According to r2SCAN, ordered Mg<sub>0.75</sub>Zn<sub>0.25</sub>O (space group Pm-3m, No. 221) ([001]–[110] shear strain: +3.6%) has an E<sub>strain</sub> of 5.297 meV per atom and a shear stress component of 5.031 GPa.
At the PBEsol level, SnGeSi<sub>4</sub> (space group P-1, No. 2) (uniaxial strain ε = -0.5% along [010]) shows an E<sub>strain</sub> of 0.235 meV per atom and a σ (uniaxial, tension positive) of -0.662 GPa.
According to EAM (force field), Al<sub>3</sub>Ag<sub>2</sub>Co<sub>2</sub> (space group Cm, No. 8) (uniaxial [001] strain of +2%, laterally clamped) (remark: doubtful: it relaxed to a cell whose proportions differ from the given one's by over 8%) has an E<sub>strain</sub> of 3.776 meV per atom and a σ (uniaxial, tension positive) of 3.844 GPa.
According to MEAM (force field), MnCoNi2 (space group Pmmm) (-2.4% uniaxial strain along [100]) has an E<sub>strain</sub> of 4.643 meV per atom and a σ (uniaxial, tension positive) of -5.684 GPa.
At the r2SCAN level, ordered Sn<sub>0.4</sub>Ge<sub>0.6</sub>S<sub>0.4</sub>Te<sub>0.6</sub> (space group Cm, No. 8) (uniaxial strain ε = -1.6% along [010]) shows an E<sub>strain</sub> of 1.259 meV per atom and a σ (uniaxial, tension positive) of -0.905 GPa.
At the HSE06 level, Ga<sub>2</sub>AlSbAs<sub>2</sub> (space group P3m1, No. 156) ((10-10)-plane biaxial strain: +3%, cell clamped out of plane) (remark: doubtful: it includes the strain energy of another functional's geometry) shows an E<sub>strain</sub> of 22.09 meV per atom.
At the GFN1-xTB (tight binding) level, SnSi4C5 (space group P3m1) (+1% biaxial strain in the (11-20) plane) shows an E<sub>strain</sub> of 3.146 meV per atom and a mean in-plane stress σ<sub>∥</sub> (positive = tensile) of 4.275 GPa.
At the GFN1-xTB (tight binding) level, trigonal dititanium carbide (space group R-3m, No. 166) ((10-10)-plane biaxial strain: -1.5%, cell clamped out of plane) shows an E<sub>strain</sub> of 8.060 meV per atom and a mean in-plane stress σ<sub>∥</sub> (positive = tensile) of -7.706 GPa.
At the GFN1-xTB (tight binding) level, AlGa<sub>4</sub>InN<sub>6</sub> (space group P3m1, No. 156) (uniaxial [0001] strain of -3%, laterally clamped) shows an E<sub>strain</sub> of 7.445 meV per atom and a σ (uniaxial, tension positive) of -6.046 GPa.
At the PET-OMat-S (machine-learned potential) level, Zr<sub>2</sub>Hf<sub>2</sub>CN<sub>3</sub> (space group R-3m, No. 166) ((0001)-plane biaxial strain: +3%, cell clamped out of plane) shows an E<sub>strain</sub> of 36.16 meV per atom and a mean in-plane stress σ<sub>∥</sub> (positive = tensile) of 15.06 GPa.
According to PET-OMat-S (machine-learned potential), PdCoSe2 (space group R-3m) (+2.4% biaxial strain in the (0001) plane) has an E<sub>strain</sub> of 6.351 meV per atom and a mean in-plane stress σ<sub>∥</sub> (positive = tensile) of 2.173 GPa.
At the SevenNet-0 (machine-learned potential) level, TiSe<sub>2</sub>O<sub>6</sub> (space group P2<sub>1</sub>/c, No. 14) (biaxially strained by -3% in the (100) plane) shows an E<sub>strain</sub> of 4.166 meV per atom and a mean in-plane stress σ<sub>∥</sub> (positive = tensile) of -1.494 GPa.
At the revPBE level, ordered Hf<sub>0.5</sub>Ti<sub>0.5</sub>O<sub>2</sub> (space group I-4m2, No. 119) (biaxially strained by -1.6% in the (001) plane) shows an E<sub>strain</sub> of 5.662 meV per atom and a mean in-plane stress σ<sub>∥</sub> (positive = tensile) of -4.115 GPa.
At the EAM (force field) level, Ni<sub>8</sub>PtFe<sub>3</sub> (space group Pmmm, No. 47) (biaxially strained by -1.5% in the (001) plane) shows an E<sub>strain</sub> of 2.517 meV per atom and a mean in-plane stress σ<sub>∥</sub> (positive = tensile) of -2.543 GPa.
At the PBEsol level, cubic BTO (uniaxial strain ε = -1.2% along [111]) shows an E<sub>strain</sub> of 1.711 meV per atom and a σ (uniaxial, tension positive) of -3.758 GPa.
At the CHGNet 0.3.0 (machine-learned potential) level, CdAl<sub>13</sub>Co<sub>2</sub> (space group Amm2, No. 38) (biaxially strained by -1% in the (001) plane) (remark: doubtful: it relaxed to a cell whose proportions differ from the given one's by over 8%) shows an E<sub>strain</sub> of 0.867 meV per atom and a mean in-plane stress σ<sub>∥</sub> (positive = tensile) of -0.802 GPa.
According to PBE+D3, ordered In<sub>0.25</sub>Ga<sub>0.25</sub>Al<sub>0.5</sub>P (space group R3m, No. 160) (biaxially strained by +0.75% in the (10-10) plane) has an E<sub>strain</sub> of 1.184 meV per atom and a mean in-plane stress σ<sub>∥</sub> (positive = tensile) of 1.126 GPa.
According to PBEsol, AsBr2RbSn2 (space group P-6m2, no. 187) (+0.75% [1-100]/[11-20] shear strain) has an E<sub>strain</sub> of 0.038 meV per atom and a shear stress component of 0.060 GPa.
At the PET-OMat-S+D3(BJ) (machine-learned potential) level, GeSi5N8 (space group I-4) (-0.8% biaxial strain in the (001) plane) shows an E<sub>strain</sub> of 1.430 meV per atom and a mean in-plane stress σ<sub>∥</sub> (positive = tensile) of -2.890 GPa.
According to MACE-MPA-0+D3(BJ) (machine-learned potential), Cu2CdSnO4 (space group C2/m) (-2% biaxial strain in the (001) plane) has an E<sub>strain</sub> of 7.251 meV per atom and a mean in-plane stress σ<sub>∥</sub> (positive = tensile) of -4.037 GPa.
According to SevenNet-0 (machine-learned potential), MoN (space group P63/mmc) (+1.6% uniaxial strain along [0001]) has an E<sub>strain</sub> of 5.280 meV per atom and a σ (uniaxial, tension positive) of 10.50 GPa.
At the PBEsol level, ordered Ta<sub>0.5</sub>Nb<sub>0.5</sub>W<sub>2.5</sub>Mo<sub>0.5</sub> (space group R3m, No. 160) ((0001)-plane biaxial strain: +1.6%, cell clamped out of plane) shows an E<sub>strain</sub> of 15.39 meV per atom and a mean in-plane stress σ<sub>∥</sub> (positive = tensile) of 9.650 GPa.
At the PBEsol+D3 level, CuInSe2 (space group P-4m2) (-2% biaxial strain in the (001) plane) shows an E<sub>strain</sub> of 3.447 meV per atom and a mean in-plane stress σ<sub>∥</sub> (positive = tensile) of -1.155 GPa.
According to PET-OMat-S (machine-learned potential), Ga<sub>3</sub>Ni<sub>12</sub>Hf (space group P4/mmm, No. 123) (biaxially strained by +1% in the (001) plane) has an E<sub>strain</sub> of 1.402 meV per atom and a mean in-plane stress σ<sub>∥</sub> (positive = tensile) of 1.858 GPa.
According to revPBE, SnSi<sub>2</sub>Ge<sub>3</sub> (space group P3m1, No. 156) (uniaxial strain ε = +1% along [0001]) has an E<sub>strain</sub> of 0.978 meV per atom and a σ (uniaxial, tension positive) of 1.181 GPa.
At the SevenNet-l3i5 (machine-learned potential) level, Zn<sub>2</sub>MgO<sub>3</sub> (space group Imm2, No. 44) (biaxially strained by +2% in the (001) plane) shows an E<sub>strain</sub> of 2.768 meV per atom and a mean in-plane stress σ<sub>∥</sub> (positive = tensile) of 1.752 GPa.
At the PBEsol level, Na3AgO (space group Pm-3m) (-1.6% biaxial strain in the (001) plane) shows an E<sub>strain</sub> of 2.437 meV per atom and a mean in-plane stress σ<sub>∥</sub> (positive = tensile) of -1.134 GPa.
According to PBEsol, Sc3AlN4 (space group I4/mmm) (+1% biaxial strain in the (001) plane, other dimensions held) has an E<sub>strain</sub> of 3.097 meV per atom and a mean in-plane stress σ<sub>∥</sub> (positive = tensile) of 4.849 GPa.
At the MACE-MPA-0 (machine-learned potential) level, Sr2RuNbO6 (space group C2/m) (-1.6% biaxial strain in the (001) plane) shows an E<sub>strain</sub> of 4.310 meV per atom and a mean in-plane stress σ<sub>∥</sub> (positive = tensile) of -3.307 GPa.
According to CHGNet 0.3.0 (machine-learned potential), FeNbO4 (space group Cmmm) (+2% biaxial strain in the (001) plane, other dimensions held) (remark: not the ground state) has an E<sub>strain</sub> of 10.15 meV per atom and a mean in-plane stress σ<sub>∥</sub> (positive = tensile) of 6.968 GPa.
At the PBE+D3(BJ) level, trigonal selenium (space group P3<sub>2</sub>21, No. 154) (uniaxial [11-20] strain of +1.6%, laterally clamped) shows an E<sub>strain</sub> of 0.654 meV per atom and a σ (uniaxial, tension positive) of 0.559 GPa.
At the r2SCAN level, a sheet of TaIrTe4 (+0.5% biaxial strain in its plane) shows an E<sub>strain</sub> of 0.554 meV per atom and an average in-plane stress σ<sub>2D</sub> (+ tensile, − compressive) of 0.479 N/m.